First-principles data

According to r2SCAN meta-GGA, NbHfN in P3m1, #156 has a resistivity–mean free path product along the worst axis of 33.2 ×10⁻¹⁶ Ω m². At the r2SCAN meta-GGA level, AuPtMg2 in P4/mmm, #123 shows an average QTAIM atomic volume of Mg of 5.3 Å³, an average QTAIM atomic volume of Pt of 28.2 Å³ and an average QTAIM atomic volume of Au of 26.9 Å³. According to r²SCAN + spin-orbit coupling, In4Ba5Sb6 in Pmmn, #59 has a VB spin splitting of 0.00 meV, a k-linear spin-splitting coefficient of the valence band of 0.00 eV Å, a SOC-induced conduction-band spin splitting of 0.00 meV and a spin-splitting coefficient α for conduction electrons of 0.00 eV Å. At the r²SCAN+rVV10 level, InScSrBr6 in P-31c, #163 shows an E_form of -1.79 eV/atom. At the r2SCAN meta-GGA level, PtBa6O5 in C2/m, #12 shows a conduction-band effective mass of 0.97 m₀. According to r2SCAN meta-GGA, ZnNi6Y12 in Im-3, #204 has a rigidity modulus of 24.2 GPa, a modulus of elasticity of 63.4 GPa, a Poisson's ratio σ of 0.31, a ρ_calc of 5.44 g/cm^3, a K of 55.9 GPa and an A^U of 0.00. According to r2SCAN meta-GGA, PtRh4La2Sb3 in P-4m2, #115 has an imaginary part of the dielectric constant due to interband transitions at 0.5 eV of 67, an imaginary part of the dielectric constant due to interband transitions at 0.75 eV of 45, an imaginary part of the dielectric constant due to interband transitions at 1 eV of 31, an imaginary part of the dielectric constant due to interband transitions at 1.25 eV of 27, an imaginary part of the dielectric constant due to interband transitions at 1.5 eV of 21 and an imaginary part of the dielectric constant due to interband transitions at 2 eV of 15. According to r2SCAN meta-GGA, AgMgSc2 in P4/mmm, #123 has an imaginary part of the dielectric constant due to interband transitions at 3 eV of 7.1 and an imaginary part of the dielectric constant due to interband transitions at 5 eV of 6.2. At the r2SCAN meta-GGA level, CeCo4B4 in P42/nmc shows an average QTAIM charge of Ce of 1.57 e, an average QTAIM charge of Co of 0.06 e and an average QTAIM charge of B of -0.45 e. At the r2SCAN meta-GGA level, Zn15Cu4Ni in P4/mmm, #123 shows an optical reflectivity R at 450 nm of 68 %, an optical reflectivity R at 550 nm of 70 %, an optical reflectivity R at 633 nm of 75 % and an optical reflectivity R at 650 nm of 75 %. At the HSE06 hybrid DFT level, C24H32Br2N4O6 in P-1, #2 shows a calculated E_gap of 4.22 eV. At the r2SCAN meta-GGA level, Al4Ag4Sc3 in Immm, #71 shows an average QTAIM charge of Sc of 1.49 e, an average QTAIM charge of Ag of -1.38 e and an average QTAIM charge of Al of 0.26 e. At the r²SCAN+rVV10 shifted to the HSE06 gap level, C18H30CdN4O6S2 in P-1 shows a zero-frequency electronic refractive index of 1.70, a high-frequency dielectric constant ε∞ of 2.90, a refractive index n (λ = 589 nm) of 1.74, a double refraction at long wavelengths of 0.214, a birefringence at 589 nm of 0.248 and an Abbe number (νd) of 27. According to r2SCAN meta-GGA, YCoSb2 in P4/nmm has a 11 component of the elastic stiffness tensor in Voigt notation of 146 GPa, a 12 component of the elastic stiffness tensor in Voigt notation of 57.1 GPa, a 13 component of the elastic stiffness tensor in Voigt notation of 44.3 GPa, a 33 component of the elastic stiffness tensor in Voigt notation of 122 GPa, a 44 component of the elastic stiffness tensor in Voigt notation of 38.4 GPa and a 66 component of the elastic stiffness tensor in Voigt notation of 55.6 GPa. At the r²SCAN+rVV10 level, AsTeAt in P3m1 shows an electron density-of-states effective mass of 0.62 m₀, a conduction band effective density of states Nc at 300 K of 1.2e+19 cm⁻³, an energy separation to the next conduction band of 0.45 eV, a valence-band hole effective mass of 0.51 m₀, a DOS effective mass m*_DOS (holes) of 2.9 m₀ and a VB effective density of states at 300 K of 1.2e+20 cm⁻³. At the HSE06 hybrid DFT level, BiSnMg4 in C2/c, #15 shows a calculated E_gap of 0.00 eV. At the r2SCAN meta-GGA level, Sr2Ir2Ga in C2/c shows an absorptive part ε2 of the interband dielectric function averaged from 800 to 2500 nm of 21. According to r2SCAN meta-GGA, PdPt2Zn3 in P4/mmm has a real part of the dielectric function at 633 nm of -5.4 and an imaginary relative permittivity (2nk) at 633 nm of 14. At the r2SCAN meta-GGA level, Nd3RuO7 in Amm2 shows a hole effective mass along [010] of 26 m₀ and a hole effective mass along c of 34 m₀. According to r2SCAN meta-GGA, Cr3Mn in P4/mmm has an unscreened Drude ħω_p of 3.63 eV, a smallest principal value of unscreened ħω_p of 3.23 eV, an energy of the lowest plasmon mode of 15.58 eV, an opaque-surface solar absorptance α_sol of 51 %, a daylight transmittance of a 10 nm film of 30 % and a spectral width of the hyperbolic regime of 0.00 eV. At the r²SCAN+rVV10 level, K3AgS2 in R-3c shows an electron mass m* in the basal (ab) plane of 0.65 m₀ and a me* along c of 0.28 m₀. According to r²SCAN+rVV10, CsNaNpCl6 in P-31c has an E_form of -2.25 eV/atom. At the r2SCAN meta-GGA level, Rb2KRuOF5 in I4mm shows a mean local plus induced spin moment per Ru atom of 2 μ_B. According to r2SCAN meta-GGA, Zn5NiTi6 in Immm, #71 has a g(EF) of 0.53 per eV per atom. According to r²SCAN+rVV10, C6H10N3O11P2Tb in C2/c, #15 (remark: 4f levels left out) has a rate of change of the band gap with pressure of -119 meV/GPa, a calculated band gap volume deformation potential of 3.88 eV, a calculated derivative of the smallest direct gap with respect to ln V of 3.16 eV and a K of 32.7 GPa. According to HSE06 hybrid DFT, AlGa2AsTe3 in Cm, #8 has a calculated direct band gap of 0.84 eV, a calculated band gap in the presence of spin-orbit coupling of 0.74 eV and a calculated spin-orbit-corrected direct band-gap energy of 0.74 eV. According to r2SCAN meta-GGA, C36 Co2Ti in P63/mmc, #194 has a N_3d(EF) of Ti in states/(eV·Ti atom) of 0.98 and a N_3d(EF) of Co in states/(eV·Co atom) of 0.77. At the r²SCAN+rVV10 level, SnS2 (tin(IV) sulfide) in Ibam, #72 shows an average QTAIM atomic volume of Sn of 17.9 Å³ and an average QTAIM atomic volume of S of 34.3 Å³. According to r2SCAN meta-GGA, PdMg3 in Pnma, #62 has a N_4d(EF) of Pd in states/(eV·Pd atom) of 0.094. According to r2SCAN meta-GGA, AuPt2Sc in I-4m2, #119 has an electronic density of states N(EF) with SO coupling of 0.26 per eV per atom. At the HSE06 hybrid DFT level, AgMgZnF6 in C2/c shows a calculated E_gap of 2.74 eV. According to r²SCAN+rVV10, CsAt2 in I4/mmm, #139 has a conduction-band effective mass of 0.51 m₀.